Calculated properties

crystal  functional  remark  result
GaSb(110) deposited on CdZnTe₂(112) [zincblende (110)]  HSE06  not checked against measurements  valence band offset Ev(GaSb) − Ev(CdZnTe₂) 0.68 eV; conduction band offset Ec(GaSb) − Ec(CdZnTe₂) -0.20 eV
film of Pb(111) on C54-type TiSi₂(111)  r²SCAN+rVV10  -  interfacial work of separation 0.95 J m-2; W_adh (upper limit 2 × metal surface energy) 0.93 J m-2; θc 0 °; film–substrate separation 2.27 Å